DFT results

tetragonal (P42/nmc) HfO2 with Y on 6.25% of the cation sites and Ta on 6.25% of the cation sites, clamped to the polar phase's (001) plane at 0% biaxial strain, in its own lowest orientation, one quasi-random Hf28Y2Ta2O64 cell / r²SCAN (remark: the same calculation in r2SCAN+rVV10 missed its lab check; the tetragonal cell is distorted, and is tetragonal only on average; linear only in small fields) / direction-averaged clamped-strain static permittivity: 40.7 / out-of-plane static permittivity at fixed strain, fourfold axis in plane: 58.1 / minimum principal value of the static relative permittivity tensor at fixed strain: 19.7 / intermediate principal static dielectric constant (strain-clamped): 42.8 / maximum principal static dielectric constant, strain-clamped: 59.7
dissociation of adsorbed CH3C into adsorbed CH3 and adsorbed C on the Si-terminated (112) surface of tetragonal MoSi2 / r2SCAN+rVV10//rev-vdW-DF2 (remark: not checked against measurements; the surface itself rearranges) / reaction energy E_rxn, non-interacting separate adsorbates: 0.50 eV
gas-phase reaction Ge(GeH3)Cl3 → GeCl3 + GeH3 / a collision-limit estimate on PBE0-D3(BJ) (remark: not checked against measurements) / log10 of an upper bound on the high-pressure rate constant in s⁻¹ at 200 °C: -11.6 / log10 of an upper bound on the high-pressure rate constant in s⁻¹ at 300 °C: -6.3 / log10 of an upper bound on the high-pressure rate constant in s⁻¹ at 400 °C: -2.6
oxygen vacancy in amorphous Ga2O3, N = 180 atoms, sample 7 / HISS + transition-state theory with r2SCAN prefactors (remark: a learned potential made the glass; not checked against measurements; corrected for the glass's own relaxation) / log10 D (cm²/s) at 100 °C, EF at the CBM, with trapping in charge state 0: -41.5 / log10 D (cm²/s) at 200 °C, EF at the CBM, with trapping in charge state 0: -32.8 / log10 D (cm²/s) at 300 °C, EF at the CBM, with trapping in charge state 0: -27.1 / log10 D (cm²/s) at 400 °C, EF at the CBM, with trapping in charge state 0: -23.0